Calculated properties

Task: estimate the DFT (r2SCAN) result for MgP2 in Pna21.
Answer: lattice constant a 9.845 Å, lattice constant b 5.373 Å and lattice constant c 5.243 Å